Within rev-vdW-DF2, CCHCC(ads) → CHCC(ads) + C(ads) on Ru(0001) is found to have a length of the breaking C-C bond at the TS of 2.04 Å, an abs(ν$_{imag}$) at the TS, rigid slab of 408 cm⁻¹, a net charge on the adsorbate at the saddle point (Bader partitioning) of -1.23 e and a ZPE correction to the forward barrier of -0.07 eV.
the isolated neutral Sc–Ta diatomic system (head-on impact, CM-frame energies, lowest electronic state obtained) was studied in scalar-relativistic Hartree-Fock (remark: not checked against measurements), where its apsis of the collision at 300 eV equals 0.843 Å, its apsis of the collision at 1000 eV equals 0.614 Å and its apsis of the collision at 3000 eV equals 0.4381 Å.